Calculated properties

r²SCAN+rVV10 run on Na2BaAg2Se3 [P-4m2] finished: frequency of the lowest-lying optical mode = 42 1/cm, maximum phonon frequency ω_max at Γ (with NAC) = 250 1/cm, vibrational frequency of barium moving in phase with its own copies = 62 1/cm
r²SCAN+rVV10 run on marshite (CuI) finished: frequency of the lowest-lying optical mode = 138 1/cm, maximum phonon frequency ω_max at Γ (with NAC) = 151 1/cm, vibrational frequency of copper moving in phase with its own copies = 116 1/cm
r²SCAN+rVV10 run on TlYTe2 [R-3m] finished: frequency of the lowest-lying optical mode = 46 1/cm, maximum phonon frequency ω_max at Γ (with NAC) = 195 1/cm, vibrational frequency of thallium moving in phase with its own copies = 48 1/cm
r²SCAN+rVV10 run on LiSrBi [Pnma] finished: frequency of the lowest-lying optical mode = 51 1/cm, maximum phonon frequency ω_max at Γ (with NAC) = 332 1/cm
r²SCAN+rVV10 run on KAs4O6(N3) [P6/mmm] finished: frequency of the lowest-lying optical mode = 20 1/cm, maximum phonon frequency ω_max at Γ (with NAC) = 2150 1/cm, total width of the hyperbolic bands = 189 1/cm, lowest polar transverse optical phonon frequency ω_TO = 91 1/cm
r²SCAN+rVV10 run on Be3B2C4N4 [C2] finished: frequency of the lowest-lying optical mode = 183 1/cm, maximum phonon frequency ω_max at Γ (with NAC) = 2109 1/cm, total width of the hyperbolic bands = 496 1/cm, lowest polar transverse optical phonon frequency ω_TO = 197 1/cm
r²SCAN+rVV10 run on ThSe3 [P21/m] finished: frequency of the lowest-lying optical mode = 44 1/cm, maximum phonon frequency ω_max at Γ (with NAC) = 288 1/cm, total width of the hyperbolic bands = 47 1/cm, lowest polar transverse optical phonon frequency ω_TO = 45 1/cm
r²SCAN+rVV10 run on BiBr [C2/m] finished: frequency of the lowest-lying optical mode = 30 1/cm, frequency of the highest phonon mode = 157 1/cm